## Zr4C3N (Pm-3m)
PET-OMAD-S (machine-learned potential) results
S-wave velocity of the polycrystalline material: 4.716 km s⁻¹
θD from elastic constants: 669.9 K

## Li4IBr3 (Pm-3m)
PET-OMAD-S (machine-learned potential) results
S-wave velocity of the polycrystalline material: 2.131 km s⁻¹
θD from elastic constants: 253.3 K

## SnPbTe2 (P4/mmm)
PET-OMAD-S (machine-learned potential) results
S-wave velocity of the polycrystalline material: 1.679 km s⁻¹
θD from elastic constants: 175.1 K
experiment: Pb0.50Sn0.50Te (alloy, NaCl structure, Fm-3m): Debye temperature = 181.7 K (from elastic constants, from room-temperature elastic constants)

## SrCaO2 (P4/mmm)
LDA results
S-wave velocity of the polycrystalline material: 4.025 km s⁻¹
θD from elastic constants: 541.4 K

## SrCdO2 (P4/mmm)
PBEsol results
S-wave velocity of the polycrystalline material: 3.022 km s⁻¹
θD from elastic constants: 406.8 K

## zinc-blende ZnS, +0.75% uniaxial deformation along [111]
PBEsol results
S-wave velocity of the polycrystalline material: 2.866 km s⁻¹
θD from elastic constants: 356.1 K
experiment: unstrained ZnS (sphalerite, F-43m): transverse speed of sound = 2.56 km/s (mean value for mineral); unstrained ZnS (zincblende, F-43m): Debye temperature = 315 K

## InGa2AlAs4 (P-4m2)
PBEsol results
S-wave velocity of the polycrystalline material: 2.715 km s⁻¹
θD from elastic constants: 311.4 K